compound & symmetry & system & theory & remark & defect formation energy [eV] \\
\hline
GeBiSbTe4 & P2 & neutral Bi-on-Te antisite (next to 1 Bi, 1 Ge and 2 Sb), 28-atom cell, from the pure elements & hybrid DFT (HSE06) & doubtful: it includes the strain energy of another functional's geometry & 0.57 \\
Mo2S2SeTe & P-6m2 & neutral Te-on-S antisite (site 1 of 2), 36-atom cell, from the pure elements & r²SCAN+D3(BJ) & - & 1.08 \\
BaMg$_8$Al$_4$ & I4/mmm & neutral Ba self-interstitial, 52-atom cell, from the pure elements & r²SCAN-L & doubtful: it includes the strain energy of another functional's geometry & 2.65 \\
Pb$_2$CdSnS$_4$ & Pmm2 & neutral antisite Sn on the Cd sublattice, 32-atom cell, from the pure elements & r²SCAN+rVV10+SOC & - & 0.58 \\